Calculated properties

intermetallic Mn<sub>3</sub>Sn (Fm-3m), uniaxial strain ∥ [001]: -1.5% / r²SCAN+rVV10 (remark: not the ground state) / calculated E<sub>g</sub> 0.00 eV; vs experiment: unstrained Mn3Sn (P63/mmc): band gap 0 eV (a metal, no gap)
Sn<sub>3</sub>TiSSe<sub>7</sub> (Pm), (001) plane strained biaxially by -2.4% / HSE12s / calculated E<sub>g</sub> 0.00 eV
aluminum gold oxide Al<sub>3</sub>AuO<sub>6</sub> (P-1) / rev-vdW-DF2 / calculated E<sub>g</sub> 1.81 eV
ZnGe<sub>2</sub>O<sub>5</sub> (C2/c) / GGA-PBEsol / calculated E<sub>g</sub> 1.71 eV
barium strontium tin oxide Ba<sub>3</sub>SrSn<sub>2</sub>O<sub>8</sub> (Amm2) / DD-PBE0 / calculated E<sub>g</sub> 5.04 eV
Co2FePtNi4Pd4 (P1) / HSE06 / calculated E<sub>g</sub> 0.00 eV
Sc<sub>4</sub>SiGeS<sub>2</sub> (P2/m) / HSEsol / calculated E<sub>g</sub> 0.00 eV
C<sub>7</sub>F<sub>5</sub>N (Pc) / evGW0@r²SCAN / calculated E<sub>g</sub> 7.20 eV
C6H8N10O10 (P-1), +1% biaxial strain in the (001) plane / optB88-vdW / calculated E<sub>g</sub> 2.46 eV
silicon ditelluride (SiTe<sub>2</sub>) (P6<sub>3</sub>/mmc) / HISS / calculated E<sub>g</sub> 0.00 eV
intermetallic TiNb<sub>2</sub>Sn (P4<sub>2</sub>/mmc) / HSE06 / calculated E<sub>g</sub> 0.00 eV
PdS6Br2 (P-1) / GGA-PBEsol / calculated E<sub>g</sub> 0.92 eV